DFT results

| Crystal | Case | Functional | Remark | Lattice thermal conductivity at 300 K (with only the defect's force-constant change) [W/(m K)] |
|---|---|---|---|---|
| 4H-CSi | point defect Cl$_{\mathrm{C}}$, 4H phase, 1×10²⁰ cm⁻³ defects on C h sites, charge state +3, without free-carrier scattering, orientationally averaged | r2SCAN + T-matrix and Boltzmann transport | this method missed its lab check on dopants that give free carriers; the defect's scattering is probably a little low | 263 |